First-principles data

AM05 gives LaRh3Ga2 (space group P6/mmm) a N(E) within ~0.4 eV of EF of 0.507 states/eV per atom. r2SCAN gives a neutral C interstitial in Zr2Nb2C3 (space group R3m) (28-atom cell) a N(E) within ~0.4 eV of EF of 0.376 states/eV per atom. PBEsol gives a Co substitutional on Ga in Ti₂GaC MAX phase (1 out of 8) a N(E) within ~0.4 eV of EF of 0.537 states/eV per atom, a spin polarisation near the Fermi level of -5.88 %, a total spin magnetic moment of the cell of 0.466 μ_B and a maximum local spin moment of 0.904 μ_B. OFR2 predicts that Ba₅As₃ (space group P6₃/mcm, #193) has a N(E) within ~0.4 eV of EF of 0.360 states/eV per atom. BLYP predicts that SrPdGa₄ (space group Cmcm, #63) has a N(E) within ~0.4 eV of EF of 0.374 states/eV per atom. r²SCAN+D4 gives a neutral Al antisite on the Ga site (site 2 of 6) in Ga₃AlN₃P (space group P3m1, #156) (simulation box of 48 atoms) a N(E) within ~0.4 eV of EF of 0.043 states/eV per atom. TASK gives Pd substituting for Ir (site 2 of 2) in VCrIr6 (space group P-6m2) (1 in 18) a N(E) within ~0.4 eV of EF of 0.654 states/eV per atom. optB88-vdW predicts that a Pb substitutional on Sn in TaSnS₃Se (space group P3m1, #156) (1 out of 4) has a N(E) within ~0.4 eV of EF of 0.320 states/eV per atom. HSE06 predicts that a neutral La-on-Al antisite in La2Ru2Al (space group Immm) (35-atom cell) has a N(E) within ~0.4 eV of EF of 0.468 states/eV per atom. LDA gives Cd substituting for Sn (next to 4 Ag and 8 Cu) in Ag3Cu3Sn2 (space group P4mm) (1 in 8) a N(E) within ~0.4 eV of EF of 0.267 states/eV per atom. N12 gives a neutral Ca vacancy in CaRhZn (space group C2/m) (36-atom cell) a N(E) within ~0.4 eV of EF of 0.580 states/eV per atom. MN15-L predicts that Cd substituting for Mg in MgYAu2 (space group Fm-3m) (1 in 8) has a N(E) within ~0.4 eV of EF of 0.558 states/eV per atom. OFR2 gives Pb substituting for Ge in Heusler FeCo2Ge (space group Fm-3m) (12.5% Pb) a N(E) within ~0.4 eV of EF of 0.815 states/eV per atom, a spin polarisation near the Fermi level of -58.07 %, a total spin magnetic moment of the cell of 46.71 μ_B and a maximum local spin moment of 2.973 μ_B. HSE06 gives a neutral Zn antisite on the Pt site in Pt₂PdZn₄ (space group I4/mmm, #139) (simulation box of 28 atoms) a N(E) within ~0.4 eV of EF of 0.232 states/eV per atom. HSE06 predicts that Nb2Pd9Sb (space group P4/mmm) has a N(E) within ~0.4 eV of EF of 0.452 states/eV per atom. PBEsol predicts that RuNi₃Si₄ (space group R3, #146) has a N(E) within ~0.4 eV of EF of 0.306 states/eV per atom. LDA predicts that IrCo₂Ga (space group F4̄3m, #216) has a N(E) within ~0.4 eV of EF of 1.228 states/eV per atom, a spin polarisation near the Fermi level of -60.91 % and a maximum local spin moment of 1.589 μ_B. r2SCAN gives a neutral vacancy on the Ir sublattice in BaPtIrGe₂ (space group I4̄m2, #119) (simulation box of 25 atoms) a N(E) within ~0.4 eV of EF of 0.390 states/eV per atom. r²SCAN+SOC gives an Al substitutional on Zn in Ir₂Zn₂Ga (space group P4/mbm, #127) (1 out of 12) a N(E) within ~0.4 eV of EF of 0.309 states/eV per atom. r2SCAN predicts that a Zr substitutional on Sc in Sc₃RhGa₃Si₂ (space group P31m, #157) (1 out of 9) has a N(E) within ~0.4 eV of EF of 0.333 states/eV per atom. HSEsol+SOC gives ordered Hf₀.₅Zr₂.₅GaO (space group Amm2, #38) a N(E) within ~0.4 eV of EF of 0.415 states/eV per atom. optB88-vdW gives Cd substituting for Ti (next to 9 Pd and 5 Ti) in Ti3Pd5 (space group P4/mmm) (16.7% Cd) a N(E) within ~0.4 eV of EF of 0.720 states/eV per atom. PBEsol predicts that a neutral vacancy on the Ru sublattice (site 2 of 2) in Ti₈Ru₃Pd (space group P4/mmm, #123) (simulation box of 48 atoms) has a N(E) within ~0.4 eV of EF of 0.916 states/eV per atom. r²SCAN+SOC gives a neutral Zr-on-Hf antisite in Hf3Zr3TiN8 (space group R-3m) (30-atom cell) a N(E) within ~0.4 eV of EF of 0.234 states/eV per atom. HSE06 predicts that As substituting for Sn (next to 2 Ge and 2 Si) in Sn2Ge5Si (space group Pm) (12.5% As) has a N(E) within ~0.4 eV of EF of 0.159 states/eV per atom. r2SCAN predicts that neutral interstitial H in Ti₁₀CuSb₅ (space group C2, #5) (simulation box of 32 atoms) has a N(E) within ~0.4 eV of EF of 0.814 states/eV per atom. PBEsol predicts that a Zr substitutional on Ti (site 2 of 2) in Ti₃NiS₆ (space group P3̄1c, #163) (1 out of 12) has a N(E) within ~0.4 eV of EF of 0.432 states/eV per atom. r2SCAN gives TaGe (space group P2₁3, #198) a N(E) within ~0.4 eV of EF of 0.334 states/eV per atom. r²SCAN+D3(BJ)+SOC gives a Pt substitutional on Rh in ScRhSi₃ (space group Cmmm, #65) (doped with 25% platinum) a N(E) within ~0.4 eV of EF of 0.350 states/eV per atom. PBEsol gives a neutral Ta antisite on the Fe site in TaFeAs (space group Pnma, #62) (simulation box of 24 atoms) a N(E) within ~0.4 eV of EF of 0.622 states/eV per atom. r2SCAN predicts that Sn substituting for Mg in MgYAl4 (space group P-3m1) (1 in 6) has a N(E) within ~0.4 eV of EF of 0.424 states/eV per atom. N12 predicts that Hf₅Te₄ (space group I4/m, #87) has a N(E) within ~0.4 eV of EF of 0.592 states/eV per atom.